DFT results

When a Pt atom (bonded to 9 Pt at 2.66 to 2.87 Å; in the electrode's outer plane) in a stack of monoclinic HfO2(010) between Pt(111) electrodes is calculated with LAK ΔSCF on r²SCAN geometries (remark: atoms' shifts narrowly missed their lab check; one small model of the interface), the Pt 4f binding energy shift relative to the average peak position in the electrode interior is -0.09 eV.